DFT results

PdZrSi in No. 62, relaxed using the r2SCAN functional, b the shortest axis and c the longest | HSE (remark: its Fermi surface is small, so slight doping could change this greatly) | ballistic conductance per area (across the (001) plane) 0.0376 ×10¹⁵ S/m² | ballistic conductance per area (across the (100) plane) 0.0405 ×10¹⁵ S/m² | ballistic conductance per area (across the (010) plane) 0.0542 ×10¹⁵ S/m² | ballistic conductance per area (across the (110) plane) 0.0524 ×10¹⁵ S/m² | ballistic conductance per area (across the (101) plane) 0.0385 ×10¹⁵ S/m² | ballistic conductance per area (across the (011) plane) 0.0511 ×10¹⁵ S/m²
AlSrGe in No. 187, r2SCAN-relaxed structure | r2SCAN+SOC (remark: the lattice has imaginary phonons at 295 K in one or more functionals) | ballistic conductance per area (across the (0001) plane) 0.296 ×10¹⁵ S/m² | ballistic conductance per area (across the (10-10) plane) 0.414 ×10¹⁵ S/m² | ballistic conductance per area (across the (11-20) plane) 0.411 ×10¹⁵ S/m² | ballistic conductance per area (across the (10-11) plane) 0.382 ×10¹⁵ S/m²